{"formula": "α-PbO2-type (TiO2)_8 cell with Sc occupying 1 and Sb occupying 1 of the Ti positions", "case": "lowest in energy of the arrangements tried, cell shape and volume relaxed", "xc": "HSE06 on r2SCAN+rVV10 geometries", "remark": "the same calculation in r2SCAN+rVV10 missed its lab check; these methods wrongly put other TiO2 phases below rutile; the α-PbO2-type cell's phonons weren't tested", "total energy referenced to the rutile polymorph [meV per formula unit]": -0.6}
{"formula": "an antiparallel bilayer of HfSe2 in AbC AcB stacking", "case": "under a vertical pressure of 8 GPa, sites lettered from the bottom, anions in capitals", "xc": "optB86b-vdW", "remark": "not checked against measurements", "computed energy gap [eV]": 0.44}
{"formula": "gas-phase reaction HfCp2Me2 + H2O → HfCpMe2(OH) + CpH", "xc": "CCSD(T)//PBE0-D3(BJ)", "remark": "not checked against measurements; the barrier from the reactants' complex may be much higher", "enthalpy of activation at 298 K (one step, relative to separated reactants) [kJ mol⁻¹]": 94.8}
{"formula": "self-diffusion along the symmetric tilt grain boundary of hcp Ru (boundary plane (10-11), tilt axis [1-210])", "xc": "r²SCAN", "remark": "this method missed its lab check", "V_Ru migration barrier along [1-210] [eV]": 1.50, "V_Ru migration barrier along [10-1-2] [eV]": 2.41, "Ru SIA migration energy along [1-210] [eV]": 0.89}
{"formula": "H3PO4-promoted Si–N hydrolysis of the silicon nitride model cluster Si(OH)3-NHSi(OH)3 in water", "case": "associative pathway, 3 additional explicit waters, etchant concentration 1 mol/L", "xc": "ωB97M-V/SMD//B3LYP-D4", "remark": "this method missed its lab check; the change with temperature is unreliable; ωB97M-V's Si-N barriers are far below those from measured etch rates", "Gibbs free energy barrier at 80 °C (largest rise from the reactants or any preceding minimum) [kJ mol⁻¹]": 58.3, "log10(k_Eyring/s⁻¹) per bond at 80 °C with 1 mol/L etchant": 4.2, "Gibbs free energy barrier at 160 °C (largest rise from the reactants or any preceding minimum) [kJ mol⁻¹]": 77.7, "log10(k_Eyring/s⁻¹) per bond at 160 °C with 1 mol/L etchant": 3.6}
{"formula": "M-phase (P21/c) ZrO2 (011) film with 8 layers of metal ions and vacuum on both sides", "case": "3 × (O → 2 F) per face per cell, cell area 38 Å²", "xc": "r2SCAN+rVV10", "remark": "not checked against measurements", "mean cation q_Bader (cation layer 1 from the surface, two-face average) [e]": 2.75, "mean cation q_Bader (cation layer 2 from the surface, two-face average) [e]": 2.71, "mean cation q_Bader (cation layer 3 from the surface, two-face average) [e]": 2.68, "mean cation q_Bader (cation layer 4 from the surface, two-face average) [e]": 2.67}
{"formula": "H interstitial in amorphous In-Ga-Zn-O (In:Ga:Zn = 2:1:1)", "case": "q = +1, hydroxyl, d(O–In) = 2.20, 2.49 Å, d(O–Zn) = 2.27 Å, d(H···O) = 2.16 Å to the next O", "xc": "r²SCAN", "remark": "a learned potential made the glass; this method's wavenumbers just missed their lab check", "harmonic O–H stretch wavenumber [cm^-1]": 3561, "d_O-H [Å]": 0.977, "Bader net charge on hydrogen [e]": 0.58}
{"formula": "gas-phase dissociative electron attachment e⁻ + BMe2(StBu) → BMe(StBu)⁻ + CH3", "xc": "r2SCAN-D4//ωB97X-D3(BJ)", "remark": "not checked against measurements", "0 K thermochemical threshold energy [eV]": 3.51}